compound  symmetry  case  theory  remark  result
Cd2MgSTe2  P3m1  -  r2SCAN  doubtful  static k value 9
Sc3Cu3SiSe8  P-4  (001) biaxial strain, ε = -1.2%  PET-OMAD-S (machine-learned potential)  without LO-TO splitting  highest Γ-point phonon frequency 403 cm-1
Hg3CdTe4  P-4m2  -  r2SCAN  -  calculated electronic band gap 0.0 eV
La2Al2Se3S  Pm  -  mTASK  -  electron effective mass m* 0.49 m_e
Hf2ZrSSe5  P3m1  at p = 1.5 GPa  rVV10  -  average volume per atom 24 Å³ per atom
Ti4C2AsP  P-6m2  -  r2SCAN-L  -  average volume per atom 13 Å³ per atom
Mo2LuSi2  I4/mmm  -  r2SCAN  without LO-TO splitting  highest Γ-point phonon frequency 481 cm-1
BaSbAs  Amm2  -  HSE06  -  calculated electronic band gap 0.0 eV